1. bare GaN(10-10), surface Ga atom (bonded to 3 N, and to F of the adsorbate; 0.1 Å below the adsorbate-free surface's top heavy atom) beside intact adsorbed XeF2, coverage 1.01 per nm²: r²SCAN ΔSCF on r²SCAN+rVV10 geometries (remark: its lab check passed, but had no case like this; its calibration, in a metal, may not carry over; at best metastable, as a reacted form is lower) Ga 2p3/2 binding energy (referenced to the vacuum level of the adsorbate-free surface, calibrated to one measured line) 1121.88 eV